Calculated properties

With HSE06, we obtain for Zn₄Cu₃ in I4/mmm, #139 (remark: doubtful: it relaxed to a cell whose proportions differ from the given one's by over 8%) a formation energy of -0.1 eV per atom.
Calculations on AgNiSn in F-43m, #216 with PET-OMat-S (machine-learned potential) yield a formation energy of 0.0 eV per atom.
Calculations on BaAu in Pnma, #62 with r²SCAN+D3(BJ) (remark: doubtful: it includes the strain energy of another functional's geometry) yield a formation energy of -0.8 eV per atom.
Calculations on YCrRh₆ in P4/mmm, #123 with HSE06 (remark: doubtful: it includes the strain energy of another functional's geometry) yield a formation energy of -0.2 eV per atom.
With r2SCAN, we obtain for TeSe in Fm-3m, #225 a formation energy of 0.1 eV per atom.
Calculations on Hf₃Zr₃RhSb₂ in P-62m, #189 with r2SCAN yield a formation energy of -0.7 eV per atom.
Calculations on Mg2PtAl in P63/mmc with PET-OMat-S (machine-learned potential) yield a formation energy of -0.7 eV per atom.
With rev-vdW-DF2, we obtain for CIn₄Cl₆O in R3m, #160 a formation energy of -0.8 eV per atom.
Calculations on ZnLa₂C₂ in I4/mmm, #139 with OFR2 yield a formation energy of -0.2 eV per atom.
Calculations on Sc2H2ClBr3 in P3m1 with RPA@r²SCAN yield a formation energy of -1.6 eV per atom.
Calculations on SnZn₅Te₆ in P3m1, #156 with LDA (remark: doubtful: it includes the strain energy of another functional's geometry) yield a formation energy of -0.2 eV per atom.
With HSE06, we obtain for In₂Al₄P₃Sb₃ in P3m1, #156 (remark: doubtful: it includes the strain energy of another functional's geometry) a formation energy of -0.3 eV per atom.
With HSE06, we obtain for Mg₂CuGaSe₄ in Ama2, #40 a formation energy of -1.0 eV per atom.
With PET-OMat-S (machine-learned potential), we obtain for V₆Pt₇ in R-3m, #166 a formation energy of -0.2 eV per atom.
With MS1, we obtain for Co7Ge in Pmm2 (remark: doubtful: it includes the strain energy of another functional's geometry) a formation energy of -0.1 eV per atom.
With PET-OMat-S (machine-learned potential), we obtain for Co₄V₂Si₃Ge in Amm2, #38 a formation energy of -0.3 eV per atom.
Calculations on InAl₃As₃Sb in Amm2, #38 with PBEsol yield a formation energy of -0.3 eV per atom.
With PBEsol, we obtain for Pb₃Zn₄S₅Se₂ in R3m, #160 a formation energy of -0.5 eV per atom.
With rev-vdW-DF2, we obtain for Ge3Sc2Se3Te3 in R3m a formation energy of -0.7 eV per atom.
Calculations on La2ScNi9 in R-3m with SevenNet-0 (machine-learned potential) yield a formation energy of -0.3 eV per atom.
Calculations on Ir₇Sn in Fm-3m, #225 with r2SCAN yield a formation energy of 0.0 eV per atom.
With PET-OMat-S (machine-learned potential), we obtain for LuPt₂Ni in P4/mmm, #123 a formation energy of -0.9 eV per atom.
With SG4, we obtain for W3Sn in Pm-3n a formation energy of 0.3 eV per atom.
With r2SCAN, we obtain for Sn₄GeS₄Se₆ in P3m1, #156 (remark: doubtful: it includes the strain energy of another functional's geometry) a formation energy of -0.4 eV per atom.